Calculated properties

According to r²SCAN, Zr15CrO7N17 (space group P1) has a volume of 13 Å³ per atom.

According to r²SCAN, SrPd2As2 (strontium palladium arsenide) (space group P4/mmm) has a volume of 20 Å³ per atom.

According to r²SCAN, Cu2SiSe3 (space group Cc) has a volume of 21 Å³ per atom.

At the r2SCAN+rVV10 level, Al3SbTe2Se (space group Pca21) shows a volume of 30 Å³ per atom.